DFT results

tetragonal ScRu2Si2 (No. 139) by r²SCAN -> bulk modulus B0 175 GPa
tetragonal MnCo2Ga4 (No. 123) by r²SCAN -> bulk modulus B0 110 GPa
orthorhombic LiMnP (No. 55) by r²SCAN -> bulk modulus B0 56 GPa
cubic AcCuO3 (No. 221) by r²SCAN+U -> bulk modulus B0 169 GPa
La2HfO5 (Cmc21) by r²SCAN -> bulk modulus B0 104 GPa
triclinic Mo20O49 (No. 1) by r²SCAN+U -> bulk modulus B0 42 GPa
rutile MnF2 by r²SCAN -> bulk modulus B0 97 GPa; vs experiment: bulk modulus = 88.3 GPa (ultrasonics)
tetragonal Ni4Pd4Te (No. 139) by r²SCAN -> bulk modulus B0 160 GPa
SiTeS (Cc) by r²SCAN+rVV10 -> bulk modulus B0 25 GPa
W3Re5C8 (P-6m2) by r²SCAN -> bulk modulus B0 424 GPa
trigonal Tl2S (No. 164) by r²SCAN+rVV10 -> bulk modulus B0 21 GPa
tetragonal FeGaN2 (No. 122) by r²SCAN -> bulk modulus B0 185 GPa
TmScS3 (Pnma) by r²SCAN -> bulk modulus B0 82 GPa
hexagonal WNiB (No. 189) by r²SCAN -> bulk modulus B0 333 GPa
triclinic Pd13S2 (No. 2) by r²SCAN -> bulk modulus B0 148 GPa
trigonal SrHg2As2 (No. 164) by r²SCAN+rVV10 -> bulk modulus B0 53 GPa